Simulation summary

formula & symmetry & functional & remark & result \\
\hline
Ba2Ca3Ge & R-3m & HSE06 & without LO-TO splitting & highest zone-center phonon frequency 217 cm⁻¹ \\
3R-ScCuO₂ & - & PBEsol & - & mean lattice thermal conductivity at 300 K 15.59 W/(m K); lattice thermal conductivity across the c axis at 300 K 14.77 W/(m K); lattice thermal conductivity along the c axis at 300 K 17.22 W/(m K); mean lattice thermal conductivity at 300 K with a single isotope of each element 15.78 W/(m K) \\